Simulation summary

r²SCAN predicts that the fcc Cu Σ13 (320)[001] symmetric tilt GB with Mg at the boundary (solute coverage of 1.45 nm⁻²) (remark: this method missed its lab check) has a segregation energy from its most stable site in bulk Cu (negative if bound) (most stable site) of -0.72 eV.